Q: What does r²SCAN give for intermetallic Y2Ag2Al (space group Immm, No. 71)?
A: The ε″ (interband, 3 eV) is 4.9 and the ε″ (interband, 5 eV) is 6.0.

Q: What does r²SCAN give for TiGaAl2 (space group P4/mmm)?
A: The ε″ (interband, 3 eV) is 15 and the ε″ (interband, 5 eV) is 18.

Task: estimate the r²SCAN result for intermetallic Zr2Zn16In (space group R3m, No. 160).
Answer: ε″ (interband, 0.5 eV) 47, ε″ (interband, 0.75 eV) 42, ε″ (interband, 1 eV) 32, ε″ (interband, 1.25 eV) 29, ε″ (interband, 1.5 eV) 29 and ε″ (interband, 2 eV) 31

Q: What does r²SCAN give for intermetallic ZnInGa4 (space group C2/m, No. 12)?
A: The ε″ (interband, 0.5 eV) is 234, the ε″ (interband, 0.75 eV) is 143, the ε″ (interband, 1 eV) is 91, the ε″ (interband, 1.25 eV) is 61, the ε″ (interband, 1.5 eV) is 47 and the ε″ (interband, 2 eV) is 26.

Task: estimate the r²SCAN result for BaIn3Ge2 (barium indium germanide) (space group C2/m, No. 12).
Answer: ε″ (interband, 0.5 eV) 44, ε″ (interband, 0.75 eV) 40, ε″ (interband, 1 eV) 36, ε″ (interband, 1.25 eV) 35, ε″ (interband, 1.5 eV) 30 and ε″ (interband, 2 eV) 29

Q: What does r²SCAN give for intermetallic ZrPd6Cu5 (space group Cmmm, No. 65)?
A: The ε″ (interband, 0.5 eV) is 51, the ε″ (interband, 0.75 eV) is 39, the ε″ (interband, 1 eV) is 26, the ε″ (interband, 1.25 eV) is 29, the ε″ (interband, 1.5 eV) is 29 and the ε″ (interband, 2 eV) is 25.

Q: What does r²SCAN give for Ti2GaC (titanium gallium carbide) (space group R-3m, No. 166)?
A: The ε″ (interband, 3 eV) is 17 and the ε″ (interband, 5 eV) is 11.

Q: What does r²SCAN give for Sr3AuIn3Ge2 (space group P-62m)?
A: The ε″ (interband, 0.5 eV) is 5.8, the ε″ (interband, 0.75 eV) is 17, the ε″ (interband, 1 eV) is 26, the ε″ (interband, 1.25 eV) is 38, the ε″ (interband, 1.5 eV) is 33 and the ε″ (interband, 2 eV) is 30.

Task: estimate the r²SCAN result for intermetallic Zr3Ru2Au (space group P4/mmm, No. 123).
Answer: ε″ (interband, 0.5 eV) 45, ε″ (interband, 0.75 eV) 42, ε″ (interband, 1 eV) 45, ε″ (interband, 1.25 eV) 34, ε″ (interband, 1.5 eV) 27 and ε″ (interband, 2 eV) 20

Q: What does r²SCAN give for CaCoGa4 (space group Pmma)?
A: The ε″ (interband, 0.5 eV) is 37, the ε″ (interband, 0.75 eV) is 18, the ε″ (interband, 1 eV) is 16, the ε″ (interband, 1.25 eV) is 22, the ε″ (interband, 1.5 eV) is 27 and the ε″ (interband, 2 eV) is 34.

Q: What does r²SCAN give for intermetallic La8PtCu2 (space group C2/m, No. 12)?
A: The ε″ (interband, 3 eV) is 8.1 and the ε″ (interband, 5 eV) is 5.9.

Task: estimate the r²SCAN result for ScCoAl (space group P-62m).
Answer: ε″ (interband, 0.5 eV) 82, ε″ (interband, 0.75 eV) 73, ε″ (interband, 1 eV) 38, ε″ (interband, 1.25 eV) 30, ε″ (interband, 1.5 eV) 27 and ε″ (interband, 2 eV) 24

Task: estimate the r²SCAN result for Pd6Au5S (palladium gold sulfide) (space group Immm, No. 71).
Answer: ε″ (interband, 0.5 eV) 69, ε″ (interband, 0.75 eV) 57, ε″ (interband, 1 eV) 42, ε″ (interband, 1.25 eV) 35, ε″ (interband, 1.5 eV) 32 and ε″ (interband, 2 eV) 20

Task: estimate the r²SCAN result for intermetallic NbPt2Be (space group P4/mmm, No. 123).
Answer: ε″ (interband, 0.5 eV) 28, ε″ (interband, 0.75 eV) 29, ε″ (interband, 1 eV) 29, ε″ (interband, 1.25 eV) 34, ε″ (interband, 1.5 eV) 31 and ε″ (interband, 2 eV) 28

Q: What does r²SCAN give for CeTcSi (cerium technetium silicide) (space group Pnma, No. 62)?
A: The ε″ (interband, 0.5 eV) is 46, the ε″ (interband, 0.75 eV) is 39, the ε″ (interband, 1 eV) is 40, the ε″ (interband, 1.25 eV) is 40, the ε″ (interband, 1.5 eV) is 39 and the ε″ (interband, 2 eV) is 24.

Task: estimate the r²SCAN result for intermetallic W5NiIr6 (space group Immm, No. 71).
Answer: ε″ (interband, 0.5 eV) 110, ε″ (interband, 0.75 eV) 75, ε″ (interband, 1 eV) 63, ε″ (interband, 1.25 eV) 51, ε″ (interband, 1.5 eV) 47 and ε″ (interband, 2 eV) 36